Computed values

## isolated Ti adatom on a freestanding 2H-phase MoS₂ monolayer biaxially stretched by 2%
HSE06 results
remark: such sites, shapes and spins missed their lab check
perpendicular height of the Ti atom above the sheet's outermost atomic plane for q = +1: 1.49 Å
Bader partial charge on the Ti atom, cell charge +1: 1.33 e
total spin magnetization for charge state 0: 0.0 μ_B
distance from Ti to the nearest S atom, charge state q = 0: 2.12 Å
Bader partial charge on the Ti atom, cell charge 0: 1.48 e